First-principles data

When the nitrogen–nitrogen complex (N_O–N_O) in theta-aluminium oxide [#12] (charge +1, spin 1/2, on the O site with 3 Al at a mean 1.79 Å and the O site with 3 Al at a mean 1.79 Å, about C2h symmetry, nucleus: Al with 3 O at 1.73 to 1.76 Å and 1 N at 1.99 Å, 1.99 Å from the atom with the most spin, mean of 4 alike) is calculated with hybrid DFT (HSE06) (remark: this charge is never the stable one; the isotropic part lacks core polarization), the isotropic ²⁷Al HFCC is 46.8 MHz and the ²⁷Al dipolar hyperfine coupling b (A∥ = a_iso + 2b) is 7.46 MHz.
When the boron–calcium complex (B_Al–Ca_Al) in wurtzite aluminum nitride (charge 0, spin 1/2, about Cs symmetry, nucleus: Al with 4 N at 1.88 to 1.90 Å, 4.59 Å from the atom with the most spin, mean of 2 alike) is calculated with DD-PBE0 on HSE06 geometries (remark: the isotropic part lacks core polarization), the isotropic ²⁷Al HFCC is 3.37 MHz and the ²⁷Al dipolar hyperfine coupling b (A∥ = a_iso + 2b) is 1.16 MHz.